DFT results

[PBE] Al3Ga2InN6 (space group P1) (remark: doubtful: it includes the strain energy of another functional's geometry): mixing enthalpy with respect to R3 InGa5N6 and R3 InAl5N6 = 1.362 meV/atom